DFT results

* RhSbAs in P2₁/c, gap: HSE06, wavelength: 589, thickness: 500: r²SCAN with independent particles and HSE06's gap spread in the absorption edge across light polarizations 0.22 eV, α(589 nm) 32.19 per μm, photovoltaic efficiency limit for an absorber thickness of 500 nm 16.3 %, IPA optical dielectric constant 23.35
* ThTe₃ in P2₁/m: an independent-particle absorption spectrum (r²SCAN+rVV10, shifted to G0W0's gap) spread in the absorption edge across light polarizations 0.53 eV, photovoltaic efficiency limit for an absorber thickness of 500 nm 28.0 %, α(1064 nm) 0.00 per μm, optical anisotropy Δn (1064 nm) 1.109, refractive index n (λ = 1064 nm) 3.27, theoretical blueshift of the optical absorption onset from the electronic band gap 0.16 eV
* Cd3Ti4S8Cl6 in P-3: r²SCAN+D4 with independent particles and HSE06's gap spread in the absorption edge across light polarizations 1.00 eV
* Ba3MoO6 in Fm-3m, gap: HSE06, wavelength: 589, thickness: 500: r²SCAN with independent particles and HSE06's gap spread in the absorption edge across light polarizations 0.00 eV, α(589 nm) 0.00 per μm, IPA optical dielectric constant 4.44, Abbe number 17.4
* In₂MgSe₄ in P1̄, gap: HSE06, wavelength: 1550, thickness: 500: r²SCAN with independent particles and HSE06's gap spread in the absorption edge across light polarizations 0.14 eV, α(1550 nm) 0.00 per μm, photovoltaic efficiency limit for an absorber thickness of 500 nm 17.9 %, IPA optical dielectric constant 6.18
* La₂CaGeCl₄ in R3̄m: an independent-particle absorption spectrum (r²SCAN+rVV10, shifted to G0W0's gap) spread in the absorption edge across light polarizations 0.20 eV, photovoltaic efficiency limit for an absorber thickness of 500 nm 25.3 %, α(1064 nm) 0.00 per μm, optical anisotropy Δn (1064 nm) 0.612, refractive index n (λ = 1064 nm) 3.02, theoretical blueshift of the optical absorption onset from the electronic band gap 0.26 eV
* Ga₆S₇ in P3̄m1, gap: own, wavelength: 1550, thickness: 500: r²SCAN with independent particles and r²SCAN's gap spread in the absorption edge across light polarizations 0.08 eV, α(1550 nm) 0.00 per μm, photovoltaic efficiency limit for an absorber thickness of 500 nm 7.7 %, IPA optical dielectric constant 6.45
* TiNa₂O₃ in P2₁/c, gap: G0W0, wavelength: 278, thickness: 500: r²SCAN+rVV10 with independent particles and G0W0's gap spread in the absorption edge across light polarizations 0.29 eV, α(278 nm) 0.00 per μm, photovoltaic efficiency limit for an absorber thickness of 500 nm 0.0 %, IPA optical dielectric constant 2.96, Abbe number 43.3